Computed values

formula, symmetry, case, functional, bulk resistivity at room temperature [μΩ·cm]
RuCoNiAl3, P4mm, +2% biaxial strain in the (001) plane, r²SCAN, 9.5
orthorhombic intermetallic CuGaAl2, Cmcm, -, r²SCAN, 13.3
tetragonal intermetallic TiCu4, I4/m, -, GGA-PBEsol, 18.9
orthorhombic magnesium zinc silicide Mg2ZnSi, Amm2, -, r²SCAN, 9.9